DFT results

Q: What does HSE06 hybrid DFT give for Mg2SSe in P-4m2, No. 115?
A: The theoretical E_gap is 3.86 eV.

Task: estimate the DFT-LDA result for GeVCSn in R3m, No. 160 (under an applied pressure of 2 GPa).
Answer: theoretical E_gap 0.00 eV

Q: What does HSE06 hybrid DFT give for wurtzite SiGe (+1.2% equibiaxial strain in (0001))?
A: The theoretical E_gap is 0.88 eV.
Experiment gives Si0.5Ge0.5 (alloy, amorphous) an optical gap of 1.45 eV (film, hydrogenated a-Si,Ge:H, about 50 at.% Ge, glow discharge, Tauc plot).

Task: estimate the rSCAN result for titanium orthosilicate in Cmmm, No. 65.
Answer: theoretical E_gap 1.52 eV

Task: estimate the DFT (PBE) result for Sc6In2CN in Fm-3m, No. 225.
Answer: theoretical E_gap 0.00 eV

Q: What does DFT-LDA give for SiO2 in Cc (+1.2% shear strain between [100] and [010])?
A: The theoretical E_gap is 6.30 eV.
Measurements on unstrained SiO2 (phase not stated) find a band gap of 9.0 eV (300 K).

Q: What does DFT (PBEsol) give for Ga3PAs2 in Cm, No. 8?
A: The theoretical E_gap is 0.82 eV.

Task: estimate the HSE06 hybrid DFT result for CuAu-ordered Ga2AsSb in P-4m2, No. 115.
Answer: theoretical E_gap 0.66 eV
In experiments on GaAs0.5Sb0.5 (alloy, F-43m), the band gap is 0.81 eV.